Computed values

Calculations on Cd3SbCl3 (Pm-3m, No. 221) (in the Cd3SbBr3 lattice) with GGA-PBEsol yield a polycrystalline Poisson's ratio ν (Hill average) of 0.289, an aggregate compressional wave velocity VP of 3.383 km/s, an aggregate shear-wave velocity VS of 1.842 km/s and a Debye temperature ΘD from the average sound velocity of 202.5 K.
Calculations on half-Heusler TiPtSn (F-43m) with GGA-PBEsol yield a polycrystalline Poisson's ratio ν (Hill average) of 0.323, an aggregate compressional wave velocity VP of 4.752 km/s, an aggregate shear-wave velocity VS of 2.429 km/s and a Debye temperature ΘD from the average sound velocity of 301.3 K.
Calculations on Ti7Ni (Im-3m, No. 229) with r2SCAN meta-GGA yield a polycrystalline Poisson's ratio ν (Hill average) of 0.377, an aggregate compressional wave velocity VP of 5.666 km/s, an aggregate shear-wave velocity VS of 2.518 km/s and a Debye temperature ΘD from the average sound velocity of 335.5 K.
With BEEF-vdW, we obtain for Ca2AlNbO6 (Fm-3m, No. 225) a polycrystalline Poisson's ratio ν (Hill average) of 0.250, an aggregate compressional wave velocity VP of 8.516 km/s, an aggregate shear-wave velocity VS of 4.915 km/s and a Debye temperature ΘD from the average sound velocity of 716.7 K.
With GGA-PBEsol, we obtain for LiTiRhSn (F-43m, No. 216) a polycrystalline Poisson's ratio ν (Hill average) of 0.295, an aggregate compressional wave velocity VP of 5.473 km/s, an aggregate shear-wave velocity VS of 2.950 km/s and a Debye temperature ΘD from the average sound velocity of 396.9 K.
With vdW-DF, we obtain for cubic Laves phase LaAl2 (Fd-3m) a polycrystalline Poisson's ratio ν (Hill average) of 0.211, an aggregate compressional wave velocity VP of 4.983 km/s, an aggregate shear-wave velocity VS of 3.015 km/s and a Debye temperature ΘD from the average sound velocity of 345.6 K. As measured, it has a Debye temperature of 331 K (calorimetric).
With r2SCAN meta-GGA, we obtain for MnNi3S4 (P-43m, No. 215) a polycrystalline Poisson's ratio ν (Hill average) of 0.295, an aggregate compressional wave velocity VP of 5.241 km/s, an aggregate shear-wave velocity VS of 2.824 km/s and a Debye temperature ΘD from the average sound velocity of 367.7 K.
Calculations on Nb3Ag (Pm-3n, No. 223) with r2SCAN meta-GGA yield a polycrystalline Poisson's ratio ν (Hill average) of 0.360, an aggregate compressional wave velocity VP of 5.217 km/s, an aggregate shear-wave velocity VS of 2.440 km/s and a Debye temperature ΘD from the average sound velocity of 313.1 K.